Calculated properties

At the r²SCAN level, LaRhIn2 (space group Cmcm) shows a density of 8.43 g/cm³, an energy above competing phases of -47 meV/atom, a cohesive energy of 4.31 eV/atom and a states at Fermi level of 0.40 per eV per atom.
At the r²SCAN level, La2Ir3Ga (space group R-3m) shows a density of 13.36 g/cm³, an energy above competing phases of 14 meV/atom, a cohesive energy of 6.15 eV/atom and a states at Fermi level of 0.39 per eV per atom.
According to r²SCAN, LiBeN (space group R-3m) has a density of 2.35 g/cm³ and a cohesive energy of 4.36 eV/atom.
According to r²SCAN, YIr3 (space group R-3m) has a density of 15.75 g/cm³, an energy above competing phases of 12 meV/atom, a cohesive energy of 7.02 eV/atom and a states at Fermi level of 0.91 per eV per atom.
At the r²SCAN level, Ho3Ni3C2 (space group Imm2) shows a density of 9.13 g/cm³, an energy above competing phases of 99 meV/atom and a states at Fermi level of 0.46 per eV per atom.
At the r2SCAN+rVV10 level, WN2 (space group P-6m2) shows a density of 12.39 g/cm³, an energy above competing phases of 83 meV/atom and a cohesive energy of 6.44 eV/atom. Experimentally, WN2 (hexagonal) has a density of 7700 kg/m³.
According to r2SCAN+rVV10, Cu4HfTe4 (space group P-43m) has a density of 7.15 g/cm³, an energy above competing phases of 73 meV/atom and a cohesive energy of 4.00 eV/atom.
At the r2SCAN+rVV10 level, BaYb3Si5 (space group Cmcm) shows a density of 6.60 g/cm³, an energy above competing phases of 50 meV/atom, a cohesive energy of 4.29 eV/atom and a states at Fermi level of 0.75 per eV per atom.